Computed values

(001) Pt6Pd5Ga surface (Immm), 5.8 Å slab / PET-OMat-S (machine-learned potential) / E_surf: 1.68 J/m2
Zr5Ga3 (P6_3/mcm), point defect Ti(Zr) (8-fold site), 1/20 substitution / r2SCAN meta-GGA / lattice parameter a: 8.078 Å / unit-cell parameter c: 5.715 Å / ⟨d⟩ from the doped site to its 8 NNs: 2.813 Å / ΔV/V (per-atom volumes): -1.037 %
(001) Sr8N4O surface (F-43m), 10.8 Å slab / r2SCAN meta-GGA / mean nearest-neighbour (NN) spacing: 2.510 Å / film thickness t from the outermost nuclear positions: 8.184 Å / shortest interatomic contact: 2.421 Å
K2MgCl2I2 (I4/mmm), point defect H(i)^0, cell size N_atoms = 35 / r2SCAN meta-GGA / total spin moment ms of the cell: 1 μB
δ-Al3Ni2, point defect Sb(Al) (6-fold site), 1/18 substitution / r2SCAN+SOC (remark: doubtful) / substitutional energy: 1.43 eV
YSeO3F (P21/m), (010) surface, 10.5 Å film / r2SCAN meta-GGA / electron affinity (EA): 2.64 eV
(100) Hf5N4 surface (I4/m), 7.1 Å slab / BLYP / E_vac − EF: 2.00 eV
Ti4Co3 (P6_3/m) / MS-B86bl (remark: doubtful: it includes the strain energy of another functional's geometry) / heat of formation: -0.27 eV per atom
(11-20) Ga4AlN2As3 surface (R3m), 3.7 Å slab / HISS / calculated min. direct gap: 3.050 eV
(010) FrHPo surface (Amm2), 6.2 Å slab / HISS / calculated Eg: 0.59 eV
In5Ga2As7 (R3m), neutral Ga vacancy (site 2 of 2), 42-atom cell, from the pure elements / r2SCAN meta-GGA (remark: doubtful) / E_f: 3.58 eV
RuIrCo3 (Imm2) / vdW-DF-cx / net spin moment: 0.35 Bohr magnetons per atom
ordered Zn0.75Cd0.25S0.25Se0.5Te0.25 (Ima2) / r2SCAN meta-GGA / directional harmonic mean hole mass ⟨1/mh*⟩⁻¹: 0.275 m_e / energy relative to the composition-weighted average of Cd4SSe2Te and Zn4SSe2Te in their Amm2 forms: 14.71 meV/atom
Hf2Cr3Al (R-3m), point defect Ge(Al), 1/4 substitution / GGA-PBEsol / DOS near EF (about ±0.4 eV): 1.058 states/eV per atom
(11-20) Ti4CuAl3 surface (R3m), 5.7 Å slab / HSE03 / calculated Eg: 0.00 eV
(010) GdSeO3Cl surface (Pnma), 7.0 Å slab / r2SCAN meta-GGA / largest atomic spin magnetic moment: 6.910 μB
ordered SnS1.5Se0.5 (P3m1), point defect Bi(Se) (site 2 of 2), 25% Bi substitution / r2SCAN+rVV10 (remark: doubtful) / total spin moment ms of the cell: 0.261 μB / largest atomic spin magnetic moment: 0.079 μB
CoI3 (C2/m), point defect H(i)^0, cell size N_atoms = 32 / r2SCAN+rVV10 / calculated max. energy gap near EF: 0.724 eV / calculated energy gap between occupied and unoccupied states: 0.724 eV
Y2CoZn (Fm-3m) / MACE-MPA-0 (machine-learned potential) / polycrystalline P-wave velocity: 4.404 km/s / vt (polycrystal): 2.318 km/s / elastic Debye temperature θD: 281.1 K
Ba2DyNbO6 (Fm-3m) / r2SCAN meta-GGA / DOS near EF (about ±0.4 eV): 0.422 states/eV per atom / spin polarization near EF: -99.24 % / largest atomic spin magnetic moment: 4.837 μB
(110) Ti2Rh surface (I4/mmm), 6.4 Å slab / GGA-PBEsol / E_surf: 2.37 J/m2
RhPCl2 (P3m1), 2D sheet, 2-layer / r2SCAN+rVV10 (remark: doubtful) / E_vac − E_VBM: 7.41 eV
Ta3WMo2 (P4/mmm) / PET-MAD-S 1.6 (machine-learned potential) / volume: 16.8 A^3/atom
(010) PbSnSSe surface (Cm), 10.6 Å slab / HISS / electron affinity (EA): 3.93 eV